DFT results

We ran MACE-MPA-0 (machine-learned potential) on a V_Hf^× center in L21 HfCo2Al (32-atom cell, from the pure elements) and found that its defect formation energy is 3.8 eV.
We ran DFT (LDA) on cubic Mg6SiCTe2 in Fm-3m, cubic and found that its harmonic mean of the directional hole effective masses is 0.243 mₑ, its Voigt–Reuss–Hill shear modulus is 35.56 GPa, its Young's modulus (Voigt–Reuss–Hill average) is 89.17 GPa, its frequency of the highest optical mode at Γ in the computed cell is 580.5 cm⁻¹, its Poisson's ratio (Hill) is 0.254 and its longitudinal sound velocity vl (polycrystalline) is 5.486 km s⁻¹.
When a V_Ag^× center (site 2 of 2) in tetragonal Ag2MnAlS4 in I-4, tetragonal (32-atom cell, from the pure elements) is calculated with DFT (LDA) (remark: doubtful: it includes the strain energy of another functional's geometry), the defect formation energy is 1.2 eV.
When the (10-10) rhombohedral SrThCl6 surface in R-3, rhombohedral (5.9 Å film) is calculated with SOGGA, the E_vac − E_CBM is 3.2 eV.